{"formula": "clean (0001) face of Al₂O₃ in the alpha phase", "case": "Al atom (bonded to 3 C, and to 3 O of the surface) of intact adsorbed AlMe3, coverage 0.73 per nm²", "xc": "r²SCAN ΔSCF on r²SCAN+rVV10 geometries", "remark": "its lab check passed, but had no case like this; at best metastable, as a reacted form is lower", "Al 2p3/2 core-level shift with respect to the substrate line [eV]": 1.19, "initial-state contribution to the Al 2p3/2 core-level shift relative to the substrate peak [eV]": 1.32, "final-state contribution to the Al 2p3/2 core-level shift relative to the substrate peak [eV]": -0.13}
{"formula": "bare RuAl(110)", "case": "surface Al atom (bonded to 6 Ru and 3 Al, and to Cl of the adsorbate; level with the adsorbate-free surface's top heavy atom) beside reacted SiCl4 (split into Cl2Si (on Ru) and 2 × Cl (on Al and Ru)), coverage 1.00 per nm²", "xc": "PBEsol ΔSCF on r²SCAN+rVV10 geometries", "remark": "its lab check passed, but had no case like this; other products may be lower", "Al 2p3/2 core-level shift with respect to the substrate line [eV]": 0.72}
{"formula": "pristine am-InGaZnO₄ surface", "case": "Al atom (in CH3Al; bonded to C, and to 2 O of the surface) of the adsorbed product of the step AlMe2* → AlMe* + Me* (earlier: AlMe3 monomer dissociates at its bond to Me), coverage 0.86 per nm²", "xc": "r²SCAN ΔSCF on r²SCAN+rVV10 geometries", "remark": "not checked against measurements; one small patch, and a learned potential made the glass; the product may have lower forms", "aluminum 2p3/2 core-electron binding energy shift (ΔCEBE) from Al bonded to 3 C in an isolated Al(CH₃)₃ molecule [eV]": 0.20, "initial-state part of the Al 2p3/2 shift (relative to Al bonded to 3 C in gaseous AlMe3) [eV]": 1.27, "final-state (screening) part of the Al 2p3/2 shift (relative to Al bonded to 3 C in gaseous AlMe3) [eV]": -1.07}
{"formula": "bare NiAl (110) substrate", "case": "surface Al atom (bonded to 6 Ni and 4 Al, and to I of the adsorbate; 0.1 Å below the adsorbate-free surface's top heavy atom; one of 4 alike) beside reacted SiI4 (split into Si (on Al and Ni) and 4 × I (on Al and Ni)), coverage 1.08 per nm²", "xc": "PBEsol ΔSCF on r²SCAN+rVV10 geometries", "remark": "its lab check passed, but had no case like this; other products may be lower", "Al 2p3/2 core-level shift with respect to the substrate line [eV]": 0.28}